## Br⁻ + CFClI⁺ ion-pair channel of gas-phase CFClBrI under electron impact
ωB97M-V//ωB97X-D3(BJ) results
remark: not checked against measurements
thermochemical threshold energy at 0 K: 7.05 eV

## B at the Σ9 (221)[1-10] symmetric tilt grain boundary in fcc Cu, interstitial, 1.3 solute atoms per nm²
r2SCAN + Landauer transport results
remark: this method missed its lab check on pure metals' clean boundaries; may not be converged
specific resistance added to the clean boundary's: 0.012 fΩ m²
specific resistance: 0.261 fΩ m²
mean electron reflection probability: 23.0 %
Landauer conductance per area: 0.8780 ×10¹⁵ S/m²